copper (Cu) (Fm-3m, no. 225), pair of substitutional Ti and P atoms on the Cu sublattice, supercell size: 108 sites / PBEsol on rescaled r2SCAN geometries (remark: not checked against measurements; only an order of magnitude, with no vibrational entropy) / log₁₀ Keq for the pairing reaction X + Y ⇌ XY at 100 °C (dilute limit, concentrations normalized per host atom): 4.7 / log₁₀ Keq for the pairing reaction X + Y ⇌ XY at 400 °C (dilute limit, concentrations normalized per host atom): 3.1
aluminium (Al) (Fm-3m, no. 225), O-S pair, with O interstitial and S substituting off-center for Al,, supercell size: 108 sites / PBEsol on rescaled r2SCAN geometries (remark: not checked against measurements; takes r2SCAN's k-mesh correction, which is too large for this functional; may include binding to the vacancy beside S; only an order of magnitude, with no vibrational entropy) / log₁₀ Keq for the pairing reaction X + Y ⇌ XY at 100 °C (dilute limit, concentrations normalized per host atom): 3.9 / log₁₀ Keq for the pairing reaction X + Y ⇌ XY at 400 °C (dilute limit, concentrations normalized per host atom): 2.4
iridium (Ir) (Fm-3m, no. 225), pair of substitutional copper (replacing iridium) and interstitial carbon atoms, supercell size: 108 sites / PBEsol on rescaled r2SCAN geometries (remark: not checked against measurements; only an order of magnitude, with no vibrational entropy) / log₁₀ Keq for the pairing reaction X + Y ⇌ XY at 100 °C (dilute limit, concentrations normalized per host atom): 6.0 / log₁₀ Keq for the pairing reaction X + Y ⇌ XY at 400 °C (dilute limit, concentrations normalized per host atom): 3.7
elemental ruthenium (Ru) (P6_3/mmc, no. 194), O_i–O_i defect pair, supercell size: 96 sites / PBEsol on rescaled r2SCAN geometries (remark: not checked against measurements; the interaction reaches far, so further shells and periodic images may matter; only an order of magnitude, with no vibrational entropy) / log₁₀ Keq for the pairing reaction X + Y ⇌ XY at 100 °C (dilute limit, concentrations normalized per host atom): 5.5 / log₁₀ Keq for the pairing reaction X + Y ⇌ XY at 400 °C (dilute limit, concentrations normalized per host atom): 3.0
Mo (Im-3m), Al-O pair (Al on Mo's site and interstitial O), 108-site supercell / RPBE on rescaled r2SCAN geometries (remark: not checked against measurements; the interaction reaches far, so further shells and periodic images may matter; only an order of magnitude, with no vibrational entropy) / log₁₀ Keq for the pairing reaction X + Y ⇌ XY at 100 °C (dilute limit, concentrations normalized per host atom): 13.3 / log₁₀ Keq for the pairing reaction X + Y ⇌ XY at 400 °C (dilute limit, concentrations normalized per host atom): 7.5